DFT results

At the MACE-MPA-0 (machine-learned potential) level, the (010) surface plane of InGa₃AsPSb₂ (Cm) (4.2-Å-thick slab) shows a surface energy per unit area of 0.4 J/m^2. At the PBE level, the (11-20) surface of MgZnO2 (P3m1) (6.5 Å film) shows a valence band maximum below the vacuum level of 5.5 eV. In experiments on PdAl (P213), a = 4.867 Å (FeSi type (B20), high-temperature phase). In experiments on PdAl (rhombohedral, R-3), the density is 7.75 g/cm³ (298 K, X-ray density, X-ray diffraction). At the PBE level, FeSi-type PdAl shows a unit-cell parameter a of 4.905 Å, a calculated density of 7.510 g/cm^3, a mean NN distance of 2.576 Å and a shortest interatomic distance of 2.576 Å. At the PET-OMat-S (machine-learned potential) level, MgCdGe2As4 (I-4) shows a transverse wave speed c_T in a polycrystalline solid of 2.355 km/s and a Debye temperature (elastic) of 263.9 K. According to SevenNet-l3i5+D3(BJ) (machine-learned potential), HfZrSSe₃ (Pm) has a K_0 of 38 GPa. At the PBEsol level, a (110) surface slab of HfRu (thickness ~9 Å, Zr replacing the outermost Hf atoms) shows a calculated band gap E_g of 0.0 eV. At the MACE-MPA-0 (machine-learned potential) level, a bismuth-on-germanium substitution (site 5 of 6) in Ge₆SiC (P3m1) (substituted fraction x = 1/24) shows a ΔE_sub of 1.0 eV. At the BLYP level, the (0001) surface plane of InCu₃O₂ (R3̄m) (9.7-Å-thick slab) shows a mean density of states in a window of roughly ±0.2 eV centred on E_F of 0.043 states/eV per atom.